Simulation summary

Crystal	Space group	Theory	Remark	Result
AgInTeSe	Pmm2	DFT (PBEsol)	-	shear modulus (Hill average) 13.83 GPa; Young's modulus (Hill average) 37.91 GPa; energy of mixing from AgInTe2 and AgInSe2 in the P-4m2 structure 12.02 meV/atom; Poisson's ratio (Hill average) 0.371; longitudinal speed of sound in a polycrystal 3.369 km/s; transverse speed of sound in a polycrystal 1.527 km/s
TiMoN2	P-3m1	PET-OMAD-S (machine-learned potential)	-	shear modulus (Hill average) 188.0 GPa; Young's modulus (Hill average) 467.7 GPa; elastic constant C11 498.4 GPa; elastic constant C12 161.3 GPa; elastic constant C13 202.3 GPa; elastic constant C33 644.1 GPa
NaCl-type sodium hydride	-	DFT (PBEsol)	-	shear modulus (Hill average) 20.80 GPa; Young's modulus (Hill average) 48.76 GPa; elastic constant C11 49.41 GPa; elastic constant C12 12.49 GPa; elastic constant C44 22.52 GPa
ZrTiSi2	Pmc21	PET-OMat-S (machine-learned potential)	-	shear modulus (Hill average) 87.78 GPa; Young's modulus (Hill average) 217.9 GPa
triclinic Cs8Mg4SbAs3I4	P1, #1	PET-OMAD-S (machine-learned potential)	-	shear modulus (Hill average) 4.53 GPa; Young's modulus (Hill average) 12.04 GPa; highest zone-centre vibration of the computed cell 326.6 cm⁻¹; energy of mixing from Cs2MgAsI and Cs2MgSbI in the Ima2 structure -0.202 meV/atom
rhombohedral Al3InSbAs3	R3m, #160	DFT (PBE)	-	shear modulus (Hill average) 32.40 GPa; Young's modulus (Hill average) 81.80 GPa; highest zone-centre vibration of the computed cell 349.2 cm⁻¹; energy of mixing from Al3InSb4 and Al3InAs4 in the P-43m structure 24.66 meV/atom
monoclinic Co3Pt2Al	P2/m, #10	MACE-MPA-0 (machine-learned potential)	-	shear modulus (Hill average) 90.89 GPa; Young's modulus (Hill average) 237.8 GPa; Poisson's ratio (Hill average) 0.308
hexagonal TaSiC2	P63mc, #186	MACE-MPA-0 (machine-learned potential)	-	shear modulus (Hill average) 55.68 GPa; Young's modulus (Hill average) 150.0 GPa; elastic constant C11 267.3 GPa; elastic constant C12 115.3 GPa; elastic constant C13 117.5 GPa; elastic constant C33 234.5 GPa
orthorhombic Ta2Mo	Fmmm, #69	EAM (force field)	-	shear modulus (Hill average) 81.37 GPa; Young's modulus (Hill average) 216.9 GPa; Poisson's ratio (Hill average) 0.333; longitudinal speed of sound in a polycrystal 4.677 km/s; transverse speed of sound in a polycrystal 2.341 km/s; elastic Debye temperature 303.7 K
tetragonal ordered NaBr0.5Cl0.5	P4/mmm, #123	TPSS	-	shear modulus (Hill average) 13.55 GPa; Young's modulus (Hill average) 34.00 GPa; energy of mixing from NaCl and NaBr in the Fm-3m structure 10.99 meV/atom; Poisson's ratio (Hill average) 0.255; longitudinal speed of sound in a polycrystal 3.921 km/s; transverse speed of sound in a polycrystal 2.249 km/s
tetragonal In4AlP2As3	I-4m2, #119	PET-MAD-S 1.6 (machine-learned potential)	-	shear modulus (Hill average) 29.41 GPa; Young's modulus (Hill average) 76.23 GPa; elastic constant C11 108.0 GPa; elastic constant C12 28.81 GPa; elastic constant C13 49.83 GPa; elastic constant C33 88.02 GPa
monoclinic InBiSc2Te6	Pm, #6	PBE+D3(BJ)	doubtful	shear modulus (Hill average) 16.92 GPa; Young's modulus (Hill average) 43.77 GPa; Poisson's ratio (Hill average) 0.293